Calculated properties

Calculations on an O atom (bonded to 3 In and 1 Ga; 2.75 Å from the defect) at interstitial H (charge -1; as H on metal; nearest metals Ga at 1.8 Å, In at 1.9 Å, Ga at 2.5 Å, Ga at 2.9 Å and Ga at 3.1 Å) in a-InGaO (In:Ga = 2:1) with HSE06 on r²SCAN geometries (remark: such values missed their lab check; a learned potential made the glass; usually not the lowest form at this charge) yield a C_Q (e²qQ/h) of ¹⁷O of 1.96 MHz.

With RPBE on r²SCAN geometries, we obtain for Hf migration by the vacancy mechanism in VN [P-6m2] (on V's site, paired with a vacancy of V) (remark: the same calculation in r2SCAN missed its lab check; a structure wasn't relaxed in its final electronic state) an activation energy of diffusion at a fixed vacancy concentration of 1.86 eV.

With HISS, we obtain for a titanium-on-zirconium substitution in m-zirconium oxide (net spin 1 μB at charge +1 and 0 μB at charge 0) (remark: the same atoms are lower as another defect; such values missed their lab check) an effective vibrational quantum ħΩ at charge +1 along the generalized coordinate Q between charge states +1 and 0 of 37 meV, an E_rel (q = 0, from the q = +1 geometry) of 1.51 eV, a Huang-Rhys parameter for charge state 0, from the relaxed geometry of charge state +1 of 36, an effective vibrational quantum ħΩ at charge 0 along the generalized coordinate Q between charge states +1 and 0 of 38 meV and a PL band width W(0 K) for electron capture by the +1 state of 0.60 eV.

Calculations on Cd on In's site next to Cd on In's site in zinc-blende InP [F-43m] (charge -1, spin 1/2, about C2v symmetry, nucleus: P with 3 In at 2.54 to 2.55 Å and 1 Cd at 2.58 Å, 4.14 Å from the atom with the most spin, mean of 2 alike) with HSE06 (remark: probably depends on the cell's size) yield a site spin magnetisation (Voronoi-cell integration) of 0.104 electrons, a PAW-sphere s spin population of the atom of 0.004 electrons and a PAW-sphere p spin population of the atom of 0.059 electrons.

With ωB97M-V/SMD//B3LYP-D4, we obtain for the transition state in the aqueous cleavage of the Si-C bond of Si(OSiH3)2(OH)-CH3 (a cluster model of a low-k organosilicate) by F⁻ with NH4⁺ (3 further explicit waters, etchant at 1 mol/L, its parts already together, direct path with no adduct; at this point: Si-F forms, Si-C breaks and H transfer) a WBI of the Si–C bond to the leaving group of 0.34, an IAO net charge q(Si) of the central atom of 1.88 e, a partial charge on the leaving carbon from intrinsic atomic orbital analysis of -0.89 e and a Wiberg bond index (WBI) for the incipient Si–F bond of 0.45.

Calculations on the oxidative attack of H2O2 together with HF on the Si–Si bond of the silicon model cluster SiH2(OH)-SiH3 in water (3 further explicit waters, etchant at 1 mol/L, its parts already together, multistep oxidation) with PBE0-D3(BJ)/SMD//B3LYP-D4 (remark: this method missed its lab check) yield a ΔG_RC relative to isolated reactants (T = 25 °C) of 11.4 kJ/mol, a ΔG‡(TS1) relative to separated reactants (Si–O formation + 5 H transfers, 25 °C) of 58.5 kJ/mol, a free energy ΔG of the reaction intermediate referenced to infinitely separated reactants (adduct, 25 °C) of 40.9 kJ/mol, a Gibbs free energy change from the free reactants to the second transition state (Si–O bond forms as the Si–Si and O–O bonds break, with 2 hydrogen transfers) at 25 °C of 83.8 kJ/mol and a G(product complex) − G(separated reactants) at 25 °C of -499.2 kJ/mol.

With r²SCAN+rVV10, we obtain for the reaction O-H* + ZnEt2 → O-ZnEt* + C2H6 (first ligand exchange) on hydroxylated β-phase Ga2O3(010) surface, with terminal and bridging OH densities of 5.8 and 5.8 nm⁻² (1.37 nm² cell) a final-state Zn–O bond length (new bond) of 1.95 Å.

With r²SCAN, we obtain for F-43m ZnTe with [P_Te] = 1.1×10²¹ cm⁻³ (6.25% of Te sites) (periodic array of neutral dopants, at the undoped r2SCAN+rVV10 lattice, no spin-orbit coupling) (remark: the same calculation in HSE06 missed its lab check) an absorption-edge blueshift of 0.387 eV, a hole optical effective mass of 0.557 mₑ and an unscreened Drude plasma energy of 1.66 eV.

Calculations on a Cl atom (bonded to 3 Rh of the surface; one of 2 alike) of reacted GaCl3 (split into ClGa (on Rh) and 2 × Cl (on Rh)) on clean Rh(111) (coverage 1.01 per nm²) with r²SCAN ΔSCF on r²SCAN+rVV10 geometries (remark: its lab check passed, but had no case like this; other products may be lower) yield a Cl 2p3/2 core-level binding energy relative to E_F (calibrated against one experimental peak) of 198.61 eV.

With r²SCAN+rVV10, we obtain for the band of the O-H stretch of weakly hydrogen-bonded OH bonded to Ga (one mode per cell) at the reacting site after the step O-H* + AlMe3 → O-AlMe2* + CH4 on amorphous InGaZnO4 with 6.9 OH per nm² (1.2 nm² cell) (remark: such values missed their lab check in r2SCAN+rVV10; one small patch, and a learned potential made the glass; the product may have lower forms) a wave number (harmonic) of 3763 1/cm and a harmonic frequency with H replaced by D of 2739 1/cm.

With PBE0-D3(BJ)/SMD//B3LYP-D4, we obtain for the aqueous cleavage of the Si-C bond of Si(OH)3-CH3 (a cluster model of a low-k organosilicate) by OH⁻ (no further explicit waters, etchant at 1 mol/L, associative path) (remark: this method missed its lab check; the change with temperature is unreliable; B3LYP-D4 and ωB97M-V disagree, so the saddle may be misplaced; with so few waters the barrier may be far off) a lg(k/s⁻¹) per bond from Eyring theory at 80 °C and c(etchant) = 1 mol/L of -4.3.

Calculations on an ordered monolayer of the carboxylic acid C12H22O2 (R-COOH → RCOO* + H*, R = undec-10-enyl, H* on a surface anion) on pristine (001) facet of monoclinic-phase HfO2 with rev-vdW-DF2 (remark: not checked against measurements; the surface may rebuild to a lower form; a small difference, which magnifies errors; at one density or more, includes a rearrangement of the surface) yield an incremental reaction energy per added molecule (2.53 → 3.79 nm⁻², negative if exothermic) of -3.0 eV.

Calculations on the reaction Si-O + CH3OH → Si-OCH3 + H-O of one molecule with one Si-O bond in borophosphosilicate glass with three B and two P to 14 Si (modelled as Si28B6P4O75) (at one 1.63 Å bond picked for a low transition state, with the attacked Si bonded to 4 O, and the leaving O to 1 P and 1 Si at an angle of 151° to the bond) with PBE0-D3(BJ) on r²SCAN+rVV10 geometries (remark: the glass is a bond-switching model) yield a computed Γ-point band gap of the cell before the molecule is introduced of 7.81 eV, a computed reactant-state energy gap of the cell at the Gamma point (molecule alongside) of 6.48 eV, a computed Γ-point band gap of the cell at the transition state of 7.16 eV and a computed zone-center band gap of the reacted supercell of 7.68 eV.

With r²SCAN+rVV10, we obtain for the reaction Si-O + CH3OH → Si-OCH3 + H-O of one molecule with one Si-O bond in organosilicate glass (SiCOH) with one methyl group to each Si (modelled as Si22C22O33H66) (at one 1.63 Å bond picked as typical, with the attacked Si bonded to 3 O and 1 C, and the leaving O to 2 Si at an angle of 130° to the bond, with the molecule beside it, before it reacts) (remark: the glass is a bond-switching model) a leaving-group distance d(Si–O_lg) at the attacked Si of 1.64 Å, a d(Si–O) between the attacked atom and the O from the molecule of 3.95 Å, a distance between the O of the molecule and the transferred H of 0.97 Å and a distance d(O–H) between the leaving and transferred atoms of 1.92 Å.

With r²SCAN+rVV10//rev-vdW-DF2, we obtain for HCOOH* dissociating to HCO* + OH* on Mo(321) carrying 1.2 preadsorbed ethylbenzene per square nanometre (1.67 nm² cell, PhEt: ethylbenzene) (remark: the same calculation in rev-vdW-DF2 missed its lab check on clean surfaces' barriers; the clean surface's cell may differ in width) a transition-state energy relative to that on the clean surface, both referenced to the gas phase of -0.02 eV.

Calculations on AlH2F(a) → AlH2(a) + F(a) on RuAl(110)-Al/Ru with harmonic transition-state theory on optB88-vdW//rev-vdW-DF2 (remark: the same calculation in rev-vdW-DF2 missed its lab check on barriers) yield a base-10 logarithm of the forward reaction rate constant in s⁻¹ at 200 °C of -2.3, a base-10 logarithm of the forward reaction rate constant in s⁻¹ at 300 °C of 0.3, a base-10 logarithm of the forward reaction rate constant in s⁻¹ at 400 °C of 2.1, a log10 of the backward rate constant in site⁻¹ s⁻¹ at 300 °C and unit coverages of 13.0 and a log₁₀ of the surface reaction probability per collision from the gas phase at 300 °C of 0.0.

With PBEsol on HSE06 geometries, we obtain for a pair made of a magnesium-on-hafnium substitution and an yttrium-on-hafnium substitution in HZO (HfZrO4) [Pc] (polar orthorhombic phase, Hf and Zr in alternate (001) planes, charge 0, spin 1/2, about C1 symmetry, nucleus: Zr with 7 O at 2.05 to 2.27 Å, 2.09 Å from the atom with the most spin) (remark: a lower, rearranged state exists) an e²qQ/h (⁹¹Zr) of 26.4 MHz and a site spin magnetisation (Voronoi-cell integration) of -0.011 electrons.

With TASK, we obtain for V_O with 2 added H near the a-SiO2/a-InGaZnO4 interface (3.1 Å into the amorphous InGaZnO4 from interface 2) (remark: one site in one model; shallow levels aren't counted; the passivant doesn't stay bonded at the defect) a q(E_F = E_VBM), a-InGaZnO4 of 4 e and a stable charge state with the Fermi level at the conduction band minimum of a-InGaZnO4 of 2 e.

With RPBE//rev-vdW-DF2, we obtain for the reaction Mo((CH3)3CN)(N(CH3)2)* → Mo((CH3)3CN)* + N(CH3)2* on Mo/Si-terminated tetragonal MoSi2(110) (remark: this method puts whole depositions too far uphill) a Δ_rE for separately adsorbed species of 1.04 eV.

With HISS, we obtain for an In vacancy near the interface of HfO2 on an In-terminated InAs(001) surface (3.5 Å into the InAs from interface 2, the lower cation-terminated (001) face of InAs against HfO2, at a site bonded to 4 As) (remark: one site in one model; not converged with the cell's size; the same calculation in HSE06 missed its lab check) an effective U for charge state -1 of 0.62 eV.

With HSE06, we obtain for a pair made of substitutional platinum and substitutional tin in diamond cubic silicon (charge +1, spin 1/2, about Cs symmetry, nucleus: Sn with 3 Si at 2.55 to 2.56 Å and 1 Pt at 2.59 Å, part of the defect, 3.92 Å from the atom with the most spin) (remark: the isotropic part lacks core polarization) an isotropic component of the tin-119 hyperfine tensor of 105 MHz and an anisotropic ¹¹⁹Sn hyperfine coupling constant b (A∥ = a + 2b) of -5.91 MHz.

Calculations on gaseous Zr(OMe)4(NHMe2) (name: (dimethylamine)tetramethoxozirconium) with G0W0@ωB97X-D3(BJ)//ωB97X-D3(BJ) (remark: not checked against measurements) yield an ionization energy of occupied level 19, counted from the highest, degenerate levels grouped of 29.2 eV and an ionization energy of occupied level 20, counted from the highest, degenerate levels grouped of 36.6 eV.

Calculations on H-covered GaAs(110) at a coverage of 13.3 H atoms/nm², starting from the clean surface (1.35 nm² cell) with r²SCAN+rVV10 (remark: a rebuilt layer, which a real surface needn't reach; this method missed its lab check on level shifts) yield a highest occupied state of the slab's upper half relative to the vacuum level of -4.66 eV and a LUMO level of the upper half of the slab relative to vacuum of -2.90 eV.

With HSE06+rVV10 on r²SCAN+rVV10 geometries, we obtain for single Zn atom on freestanding 1H-phase MoTe2 monolayer with two Te vacancies on opposite faces at nearest sites (where it lands, in a periodic sheet of 61 atoms) a HOMO energy relative to the vacuum level on the atom's side of -5.05 eV and a LUMO energy referenced to vacuum at the atom-bearing face of -4.08 eV.

With r²SCAN ΔSCF on r²SCAN+rVV10 geometries, we obtain for a C atom (bonded to 3 H and O; one of 3 alike) of intact adsorbed Si(nPr)(OMe)3 on dried amorphous SiO2, with strained, exposed Si and 1.4 free OH per nm² (coverage 0.69 per nm²) (remark: not checked against measurements; one small patch, and a learned potential made the glass; the surface is metastable, as it has a lower form) a core-level C 1s binding-energy shift (relative to C bonded to 3 H and O in gaseous Si(nPr)(OMe)3, a mean over 3 such atoms) of 0.69 eV, an initial-state part of the C 1s shift (relative to C bonded to 3 H and O in gaseous Si(nPr)(OMe)3, a mean over 3 such atoms) of 1.45 eV and a final-state (screening) part of the C 1s shift (relative to C bonded to 3 H and O in gaseous Si(nPr)(OMe)3, a mean over 3 such atoms) of -0.76 eV.

With r²SCAN+rVV10, we obtain for polar orthorhombic Hf0.5Zr0.5O2 (space group 29) with cation-site Ba at 3.12% and compensating O vacancies on 1.56% of the O sublattice (clamped to the polar phase's (001) plane at +1% biaxial strain, in its own lowest orientation, one quasi-random Zr16Hf15BaO63 cell) a volume per cation of 34.06 Å^3 and an average in-plane stress (positive = tensile, negative = compressive) of 1.9 GPa.

With detailed balance with unit sticking on rev-vdW-DF2, we obtain for Al(dmap)I2 adsorbed on Al/Cu-terminated η2-CuAl(001) (axes b < c < a) (dmap: 1-dimethylamino-2-propoxide) (remark: this method missed its lab check on binding energies; some starts fell apart, so it may be short-lived) a base-10 logarithm of the desorption rate constant in s⁻¹ at 200 °C of -5.8, a base-10 logarithm of the desorption rate constant in s⁻¹ at 300 °C of -1.5 and a base-10 logarithm of the desorption rate constant in s⁻¹ at 400 °C of 1.5.

With B2GP-PLYP-D3(BJ)//ωB97X-D3(BJ), we obtain for the gas-phase dissociative electron attachment e⁻ + S(NEt2)2 → S(NEt2)⁻ + NEt2 (remark: not checked against measurements) an E_th (thermochemical, 0 K) of 0.74 eV.

Calculations on Ga on As's site near the interface of Al2O3 on cation-terminated In0.5Ga0.5As(001) (7.9 Å into the In0.5Ga0.5As from interface 2, the lower cation-terminated (001) face of In0.5Ga0.5As against Al2O3, at a site bonded to 2 Ga + 2 In) with HSE06 (remark: one site in one model; one charge is only metastable; not converged with the cell's size; this method missed its lab check) yield a thermodynamic charge-state transition energy (+2/+1) from the valence band top of In0.5Ga0.5As of -0.32 eV, a depth of the (+2/+1) level below the In0.5Ga0.5As conduction band minimum of 0.84 eV, a trap energy E_T − E_V for the +2/+1 transition, with respect to the a-Al2O3 valence band of 1.56 eV and a trap level (+2/+1) below E_C of a-Al2O3 of 3.88 eV.

Calculations on P_Ni at the coincidence interface of Pnma NiSi(010) with a graphene bilayer (one solute atom per 1.13 nm², matched at 4:21 surface cells, rotated by 12.6°, graphene strained by 2.4% and 1%) with r²SCAN+rVV10 (remark: not checked against measurements; an idealized interface, with no sites tried inside the graphene) yield a free-surface segregation energy from a substitutional site in bulk NiSi (negative if bound), solute on the NiSi fracture surface of -3.99 eV.

Calculations on polar orthorhombic (Pca21) HfO2 with V on 12.5% of the cation sites and N on 6.25% of the anion sites (stress-free, one quasi-random Hf28V4O60N4 cell) with LDA yield a ⟨ε^S⟩, static relative permittivity of 28.4, a static dielectric constant along the long a axis at fixed strain of 20.8, an ε_22^S (static) of 31.9 and a clamped static relative permittivity along the polar axis c of 32.5.

With harmonic transition-state theory on r²SCAN+rVV10//rev-vdW-DF2, we obtain for the surface reaction CoCl2(ads) → CoCl(ads) + Cl(ads) on Al/Co-terminated CoAl(110) initially covered with 6.6 H adatoms per nm² (0.91 nm² cell) (remark: the same calculation in rev-vdW-DF2 missed its lab check on clean surfaces' barriers; the energy of spin polarization is rev-vdW-DF2's; the saddle is mainly another motion than the bond's breaking; the slab's lower magnetic state isn't used; may be off by tenths of an eV, from the treatment of spin) a base-10 logarithm of the forward reaction rate constant in s⁻¹ at 200 °C of 13.0, a base-10 logarithm of the forward reaction rate constant in s⁻¹ at 300 °C of 13.0, a base-10 logarithm of the forward reaction rate constant in s⁻¹ at 400 °C of 12.9 and a log10 of the backward rate constant in site⁻¹ s⁻¹ at 300 °C and unit coverages of 7.6.